DFT results

When the (0 0 1) face of iron vanadium silicide (FeVSi2) (P21) (9.1 Å film) is calculated with DFT (LDA) (remark: doubtful: it includes the strain energy of another functional's geometry), the E_surf is 3.13 J m-2.
We ran EAM (force field) on intermetallic Co3AlFe2 (P-3m1) and found that its VRH shear modulus G is 65.85 GPa, its VRH-averaged elastic modulus E is 174.2 GPa, its largest normal-mode wavenumber at the simulation cell's Brillouin-zone center is 362.2 cm-1, its E_mix (ref. CoAl and CoFe, both Pm-3m) is -81.75 meV/atom, its Poisson's ratio (Voigt–Reuss–Hill average) is 0.322 and its speed of sound (longitudinal, polycrystalline) is 5.841 km/s.
When GeScBiSe2Te2 (Pmm2) is calculated with DFT-PBE, the mean interatomic distance between bismuth and its 6 nearest neighbouring atoms is 3.037 Å.
When the Ta3CN2(0 1 0) surface (Ama2) (13.6 Å film) is calculated with DFT-PBE, the E_surf is 3.35 J m-2.
When the intermetallic Mg10CdPb(10-10) surface (P-62m) (9.5 Å film) is calculated with DFT-PBEsol, the E_surf is 0.75 J m-2.
We ran DFT-PBEsol on the C40 NbSi2(0001) surface (6.6 Å film) and found that its electronic DOS in a window of about ±0.2 eV centered on the Fermi energy is 0.887 states/eV per atom.
When a two-dimensional crystal of In2TeSe (R3m) (1 layer) is calculated with PBE+D3(BJ), the enthalpy of formation is -0.28 eV per atom.
When the alpha-quartz BeF2(0001) surface (P3121) (5.2 Å film) is calculated with DFT (r2SCAN), the E_surf is 0.95 J m-2.